Calculated properties

FeV(BO3)2 (P2/c) was studied in spin-polarised G0W0 from HSE06 (with PBEsol+U's spin-orbit coupling added), where its conduction-band-edge exchange splitting ΔEex (G₀W₀/HSE06 + SOC) equals 0.00 eV, its QP band gap Eg (G0W0/HSE06, with SOC) equals 3.30 eV and its onset of unoccupied d states measured from EC (G0W0+SOC, HSE06 starting point) equals 0.00 eV.